Calculations on InPdMgSc [F4̄3m, #216] with DFT-r2SCAN yield an atomic volume of 19.1 Å3/atom.

Calculations on InRh₂NiB [P4/mmm, #123] with DFT-r2SCAN yield an atomic volume of 13.1 Å3/atom.

With r²SCAN+U, we obtain for FeTi₃V₂P₆O₂₄ [R3, #146] an atomic volume of 12.2 Å3/atom.

With DFT-r2SCAN, we obtain for KNaBa₂B₂O₆ [C2/m, #12] an atomic volume of 14.5 Å3/atom.

With r²SCAN+rVV10, we obtain for TlNaK₂P₂ [Ibam, #72] an atomic volume of 27.5 Å3/atom.

Calculations on Sc₅Ge₂Se₂ [Cmce, #64] with DFT-r2SCAN yield an atomic volume of 19.8 Å3/atom.

Calculations on MgAg4Zn3 [P4/mmm] with DFT-r2SCAN yield an atomic volume of 16.0 Å3/atom.

With DFT-r2SCAN, we obtain for Sc₂K₂As₂O [I4/mmm, #139] an atomic volume of 23.0 Å3/atom.